At the DD-PBE0 on HSE06 geometries level, a Pt substitutional on Sn (PtSn) in rutile stannic oxide (charge +1, spin 1/2, about D2h symmetry, nucleus: Sn with 6 O at 2.06 to 2.08 Å, 3.2 Å from the atom with the most spin, mean of 2 alike) (remark: the isotropic part lacks core polarization) shows an a_iso(¹¹⁹Sn) of 24.4 MHz and a ¹¹⁹Sn dipolar hyperfine coupling T (A∥ = a_iso + 2T) of 0.35 MHz.